Simulation summary

According to rev-vdW-DF2, Mo(N(CH3)2)4 adsorbed on Mo(110) precovered with 5.7 CH3 per nm² (1.75 nm² cell) (remark: this method missed its lab check on clean surfaces; an adsorbed state may be short-lived) has a ΔΔE_ads vs. clean surface (positive = weaker binding) of 3.37 eV.

At the rev-vdW-DF2 level, SiH3 adsorbed at Ru(10-15) with 2.4 nm⁻² of pre-adsorbed Me-amd (1.69 nm² cell, Me-amd: N,N'-dimethylacetamidinate) (remark: this method missed its lab check on clean surfaces; an adsorbed state may be short-lived; the clean surface's cell may differ in width) shows a ΔΔE_ads vs. clean surface (positive = weaker binding) of 0.15 eV.